Simulation summary

formula; case; theory; remark; result
Si0.5Ge0.5(100)-(2×1), with one H on each dimer atom; "surface Si atom (bonded to Si and 2 Ge, and to Ga of the adsorbate; level with the adsorbate-free surface's top heavy atom) beside the adsorbed product of the step Si-H* + GaMe3 → Si-GaMe2* + CH4, coverage 0.82 per nm²"; PBEsol ΔSCF on r²SCAN+rVV10 geometries; "its lab check passed, but had no case like this; one random arrangement of the alloy; the product may have lower forms"; "core-level Si 2p3/2 binding energy (from the vacuum level of the adsorbate-free surface, calibrated to one measured line) 103.91 eV; core-level Si 2p3/2 binding-energy shift (relative to the substrate's own line) -0.17 eV"
oxygen vacancy (V_O) close to the interface between amorphous La2O3 and amorphous HfO2; 5.4 Å into the amorphous HfO2 from interface 1, at a site bonded to 3 Hf; HSE06; "one site in one model; a metastable level; the glass itself may hold the carrier; not converged with the cell's size; a lower structure may be missing; this method missed its lab check"; "transition level above valence band of amorphous La2O3 (+2/+1) 4.15 eV; transition level below conduction band of amorphous La2O3 (+2/+1) 0.57 eV; transition level above valence band of amorphous HfO2 (+2/+1) 4.83 eV; transition level below conduction band of amorphous HfO2 (+2/+1) 0.73 eV"
HfBr2(a) → HfBr(a) + Br(a) on HfN(100)-Hf/N; -; r²SCAN+rVV10//rev-vdW-DF2; the same calculation in rev-vdW-DF2 missed its lab check; activation barrier from the adsorbed reactant 1.06 eV
oxygen-doped AlP (F-43m) with a dopant concentration of 3.8×10²⁰ atoms/cm³ (1.56% of the phosphorus replaced); periodic array of neutral dopants, at the undoped r2SCAN lattice, site symmetry 3m, no spin-orbit coupling; TASK on r²SCAN geometries; "not checked against measurements; other states lie between the host-like edges"; calculated change in the band gap on doping (between the host-like band edges) 0.024 eV
polar orthorhombic (Pca21) HfO2 with Ca on 6.25% of the cation sites and compensating vacancies on 3.12% of the O sites; (111) film at 0% biaxial strain, one quasi-random Hf30Ca2O62 cell, uniform polarization reversal through the tetragonal structure; PBEsol; "the same calculation in r2SCAN+rVV10 missed its lab check; the tetragonal structure is distorted; real films switch at far lower fields"; "intrinsic coercive field from the path's steepest slope (forward) 15.5 MV/cm; intrinsic coercive field from the path's steepest slope (backward) 10.5 MV/cm"
hydroxyl-covered monoclinic ZrO2(-111) with a bridging OH density of 4.5 × 10¹⁴ cm⁻²; "S atom (bonded to H and C, and to Zr of the surface; donating an H bond to O) of intact adsorbed BuSH, coverage 0.75 per nm²"; r²SCAN ΔSCF on r²SCAN+rVV10 geometries; "its lab check passed, but had no case like this; at best metastable, as a reacted form is lower; a bond of the surface opens"; core-level S 2p3/2 binding energy (from the vacuum level of the adsorbate-free surface, calibrated to one measured line) 167.56 eV
reaction Al(Me-amd)* → Al* + Me-amd* on Al/Cu-terminated η2-CuAl(001) (axes b < c < a); Me-amd: N,N'-dimethylacetamidinate; r²SCAN+rVV10//rev-vdW-DF2; this method puts whole depositions too far uphill; reaction energy (each species adsorbed separately) -0.39 eV
O at an interstitial site in amorphous In-Ga-Zn oxide (In:Ga:Zn = 10:1:1 at. ratio); mean over sites; HSE06; "a learned potential made the glass; not checked against measurements; it may sooner change its charge at most sites; a lower hop is often missed"; "lowest single-hop barrier (charge -2, the spare oxide ion moves on) 0.92 eV; lowest single-hop barrier (charge 0, the O-O bond passes to another pair of O) 1.47 eV"